First-principles data

[GGA-PBEsol] one monolayer of PbGeS2 in the SnS structure type, oriented with Ge,S above and Pb,S below, undisplaced configuration, polar-phase lattice constants (remark: not checked against measurements): energy relative to the polar form = 128.53 meV per 4-atom cell
[GGA-PBEsol] an SnS-type monolayer of PbGeSSe (Ge and Se above, Pb and S below), in a form with the polar displacement along the diagonal, on its own relaxed lattice (remark: not checked against measurements): energy relative to the polar form = 4.52 meV per 4-atom cell
[LDA] monolayer of SnTe isostructural with SnS, at -2% biaxial strain, in a form that is relaxed from a start with the two planes slid opposite ways, and the metals close together between the chalcogens, on the polar form's lattice (remark: not checked against measurements; it has no polar well): energy relative to the polar form = 208.13 meV per 4-atom cell
[r²SCAN] SnS-type PbSnSeTe monolayer with an upper Sn–Te sublayer and a lower Pb–Se sublayer, high-symmetry nonpolar form, relaxed lattice (remark: not checked against measurements): energy relative to the polar form = 6.54 meV per 4-atom cell